{"compound": "RbLiNpO3", "space_group": "Cmcm", "method": "r2SCAN+U", "theoretical bandgap energy [eV]": 1.86}